DFT results

At the SCAN level, chalcopyrite cadmium germanium arsenide (+1.5% [110] uniaxial strain) shows an E_strain of 1.315 meV per atom and a uniaxial tensile stress (negative in compression) of 1.169 GPa.

At the HSE level, NbTa2Mo5 (I4/mmm) (remark: doubtful: it includes the strain energy of another functional's geometry) shows an enthalpy of formation of -0.16 eV/atom.

According to MGGAC, Ga7P6As (R3m, no. 160) has a hole effective mass (harmonic mean over directions) of 0.329 m_0.

According to SevenNet-0 (machine-learned potential), PdIrO4 (Cmmm, no. 65) has a wavenumber of the lowest-lying optical phonon at the Brillouin zone centre (negative if imaginary) of 83.55 1/cm.

At the HSE level, CuAuMg2 (P4/mmm, no. 123) (cell parameters taken from Mg2AuAg) shows a density of electronic states g(E) within roughly 0.2 eV on either side of the Fermi level of 0.261 states/eV per atom and a ⟨v_F⟩ of 12.24 10⁵ m/s.

According to GGA-PBEsol, NaAgS (F-43m) (remark: without LO-TO splitting) has a highest optical phonon frequency at Γ of 240 1/cm.

According to HSE, Ti3Ir2ZnGaAl2 (Amm2) has a volume of 15.0 Å^3/atom.

According to r2SCAN+D3(BJ), LaPd4Zn (F-43m) has a calculated E_gap of 0.00 eV.